copper indium selenide (CuInSe2) (No. 25) by MACE-MPA-0 (machine-learned potential) → energy relative to the I-42d order -1.625 meV/atom